First-principles data

Q: What does r²SCAN+rVV10//rev-vdW-DF2 give for CH$_2$OH adsorbed on Si-terminated IrSi(011) (axes b < a < c) (remark: the same calculation in rev-vdW-DF2 missed its lab check)?
A: The ΔE$_f$ (vs. CH$_4$(g), H$_2$O(g), H$_2$(g)) is 0.69 eV.

Q: What does HSE06 give for an interstitially incorporated O$_2$ molecule in amorphous InGaZnO$_4$ prepared by melt quenching at 270 K/ps (mean over sites beside voids, Fermi level at the conduction band minimum, against O2 gas) (remark: a learned potential made the glass; not checked against measurements, and a related check on crystals missed; without dispersion)?
A: The formation energy at charge 0 is 0.76 eV, the formation energy at charge -1 is -0.01 eV and the formation energy at charge -2 is -0.40 eV.

Q: What does HSE06 (relaxed in HSE06) give for Cl at an interstitial site in amorphous Ga-Zn oxide (Ga:Zn = 1:5 at. ratio) (at a site where it rests at charge -1 as a chloride ion, with Cl bonded to Zn at 2.36 Å, Zn at 2.60 Å, Zn at 2.82 Å, Fermi level at the conduction band minimum, against ½Cl2) (remark: a learned potential made the glass; not checked against measurements; one site in one model)?
A: The formation energy at charge -1 is -0.87 eV.

Q: What does RPBE//rev-vdW-DF2 give for the AlH$_3$I adsorbate on Mo(110) (remark: the same calculation in rev-vdW-DF2 missed its lab check; some starts fell apart, so it may be short-lived)?
A: The energy of formation from Al(s), HI(g) and H$_2$(g) is -2.79 eV.